Calculated properties

- monoclinic Ag₂CdSiTe₂Se₂ [#5]: r²SCAN+rVV10 rms atomic displacement of silver per Cartesian direction at 0 K 0.058 Å, rms atomic displacement of cadmium per Cartesian direction at 0 K 0.050 Å, rms atomic displacement of silicon per Cartesian direction at 0 K 0.051 Å, rms atomic displacement of tellurium per Cartesian direction at 0 K 0.044 Å, rms atomic displacement of selenium per Cartesian direction at 0 K 0.047 Å